Al2Mn2LaC in No. 123, neutral Al vacancy defect (VAl), simulation box of 24 atoms | PBEsol+DMFT | maximum PM-phase persistent d-shell moment 1.674 Bohr magnetons | highest instantaneous on-site magnetic moment of the d electrons 2.494 Bohr magnetons
Pt3Cu4 in R3m, (11-20) surface, 6.7 Å film | GGA-PBEsol | N(E) within ~0.2 eV of EF 0.842 states/eV per atom